DFT results

Compound, Symmetry, Case, Functional, Result
Ni4Pd8La, I4/mmm, -, r2SCAN meta-GGA, a-axis length 8.828 Å; c-axis length 5.010 Å
AuPdCa2, -, "(110) slab, thickness t ≈ 10 Å", DFT (PBEsol), a-axis length 4.980 Å; b-axis lattice constant 7.043 Å; mean NN distance 2.902 Å; out-of-plane distance between the outermost atoms 7.728 Å